Calculated properties

LDA on r2SCAN+rVV10 geometries predicts that a vacuum-separated ZrO₂ (111) slab containing 6 cation planes and constructed from the non-centrosymmetric orthorhombic structure (space group Pca2_1) (polar axis c, with 1 × (OH⁻ added on the positive face and H⁺ added on the negative face), doped with 1 Ti for Zr per 46 Å² cell, dopants in the outermost cation layer at the polarization's positive face) (remark: the same calculation in r2SCAN+rVV10 missed its lab check) has a ΔE_seg(Ti) referenced to the slab centre (favourable if < 0) of -0.355 eV per Ti.